reaction CH3C(C)C(CH2)CH2* + O* → CH3C(C)C(CH)CH2* + OH* on the Ru(10-15) surface | harmonic transition-state theory on optB88-vdW//rev-vdW-DF2 (remark: the same calculation in rev-vdW-DF2 missed its lab check on barriers; a much lower path may exist) | log10 of the forward rate coefficient in s⁻¹ per surface site at 200 °C, for unit coverages of the reactants: -7.1 | log10 of the forward rate coefficient in s⁻¹ per surface site at 300 °C, for unit coverages of the reactants: -3.6 | log10 of the forward rate coefficient in s⁻¹ per surface site at 400 °C, for unit coverages of the reactants: -1.1 | log10 k_b (s⁻¹ per site, unit coverages) at 300 °C: 2.1
elementary step CH2CH(CH2)O* + * → CH2CHCH2* + O* on Mo(321) | harmonic transition-state theory on r2SCAN+rVV10//rev-vdW-DF2 (remark: the same calculation in rev-vdW-DF2 missed its lab check on barriers) | log10(k_1/s⁻¹), forward step, T = 200 °C: 11.1 | log10(k_1/s⁻¹), forward step, T = 300 °C: 11.5 | log10(k_1/s⁻¹), forward step, T = 400 °C: 11.8 | log10 k_b (s⁻¹ per site, unit coverages) at 300 °C: -4.3